* unsupported 8-cation-layer (101) slab cleaved from ferroelectric o-Hf$_{0.5}$Zr$_{0.5}$O$_{2}$ (Pca21), polarized along c, alternating planes of hafnium and zirconium, ion pairs added at 1 per 37 Å², F⁻ on the positive face and H⁺ on the negative face: r²SCAN+rVV10 (remark: not checked against measurements) effective coordination number (ECoN) of cation layer 1 from the positive polar face 5.1, effective coordination number (ECoN) of cation layer 2 from the positive polar face 6.6, effective coordination number (ECoN) of cation layer 3 from the positive polar face 6.8, effective coordination number (ECoN) of cation layer 4 from the positive polar face 6.7, effective coordination number (ECoN) of cation layer 5 from the positive polar face 6.8, effective coordination number (ECoN) of cation layer 6 from the positive polar face 6.8
* AlCl₃ adsorbate on a dried a-SiO₂ slab with strained, exposed Si and 1.4 free OH groups/nm², coverage 0.69 per nm², reacted: split into AlCl2 (on O) and Cl (on Si), 1 Al-Cl bond opened: rev-vdW-DF2//r²SCAN+rVV10 (remark: the same calculation in r2SCAN+rVV10 missed its lab check; one small patch, and a learned potential made the glass; counts from the monomer, though the vapour can be largely dimers; the surface is metastable, as it has a lower form; other products may be lower) energy change on reactive adsorption of the gas-phase molecule (negative if exothermic) -2.65 eV
* an isolated pair of neutral Mg and V atoms, lowest electronic state found, relative to the separate atoms: scalar-relativistic Hartree-Fock (remark: not checked against measurements) interaction energy at a separation of 0.15 Å 9682.7 eV, interaction energy at a separation of 0.2 Å 5530.4 eV, interaction energy at a separation of 0.25 Å 3476.4 eV, interaction energy at a separation of 0.3 Å 2364.7 eV, interaction energy at a separation of 0.35 Å 1663.7 eV, interaction energy at a separation of 0.4 Å 1159.0 eV
* the aqueous cleavage of the Si-H bond of Si(SiH3)3-H (a cluster model of silicon) by H3PO4, 3 further explicit waters, etchant at 1 mol/L, direct path with no adduct: ωB97M-V/SMD//B3LYP-D4 (remark: this method missed its lab check) ΔE$_{elec}$ of the reactant complex vs. separated reactants -29.4 kJ mol⁻¹, electronic energy of the transition state relative to the separated reactants (Si-O forms, Si-H breaks and 2 H transfers) 78.2 kJ/mol, electronic energy of the post-reactive complex measured from the reactants at infinite separation -53.6 kJ mol⁻¹